DFT results

MgPtSi [P4/nmm] by PBEsol (remark: doubtful: the cell is unstable against strain in DFT) -> elastic tensor component C11 134.8 GPa, elastic tensor component C12 45.28 GPa, elastic tensor component C13 90.58 GPa, elastic tensor component C33 190.6 GPa, elastic tensor component C44 33.85 GPa
NbTiZn6Zr4 [I4/mmm] by LDA -> DOS near E_F (about ±0.4 eV) 0.720 states/eV per atom
Mg3AlGaO6 [R3m] by MACE-MPA-0 (machine-learned potential) -> bulk modulus 148 GPa
NSc3Zn [Pm-3m] by HSE06 -> lowest zone-center optical phonon frequency (negative if imaginary) 144.2 cm^-1